DFT results

crystal  system  method  remark  net growth per cycle of rhodium at a deposition temperature of 200 °C [atoms/nm²]
thermal ALD of Rh on Rh(111) from Rh(hfac)(CO)2, then HCHO  doses: 10 Pa for 2 s then 100 Pa for 10 s, with 5 s purges, hfac: hexafluoroacetylacetonate  a mean-field microkinetic model on RPBE//rev-vdW-DF2 (worse than guessing on published processes)  this model missed its lab check; the model has no sink for the precursor's carbon, so any that stays limits growth; no growth of Rh, with solid C favoured; that may be false, as this functional puts deposition too far uphill; not yet steady  0.0077